Calculated properties

crystal; space group; case; functional; remark; result
PbBaZr2O6; P4/mmm; +2% uniaxial strain along [100]; DFT-r2SCAN; -; V/N 14.8 A^3/atom
monoclinic BaBiO3; No. 12; +1% uniaxial strain along [010]; DFT-r2SCAN; -; "distance from bismuth to the furthest atom in its first coordination sphere 2.303 angstrom; mean ε_trans -0.264 %"
Pt2AgNiSi4; Pm; -; DFT (LDA); doubtful: it includes the strain energy of another functional's geometry; enthalpy of formation -0.39 eV atom⁻¹
barium titanium tin oxide Ba2TiSnO6; No. 123; -0.8% biaxial strain in the (100) plane; DFT-PBEsol; -; V/N 13.3 A^3/atom
niobium molybdenum nitride NbMoN2; No. 164; -; DFT-r2SCAN; -; enthalpy of formation -0.81 eV atom⁻¹
Cd3ZnSSe3; No. 8; +3% biaxial strain in the (001) plane, other dimensions held; HSE06@PBE; -; calculated Eg (direct) 1.381 eV
barium strontium titanium oxide Ba2SrTi3O9; No. 8; -; rSCAN; -; hole effective mass mh* harmonically averaged over directions 1.221 m0
GeBi2Te4; -; sheet, +3% biaxial strain in its plane; HSE06@PBE; doubtful; conduction band minimum below the vacuum level 4.58 eV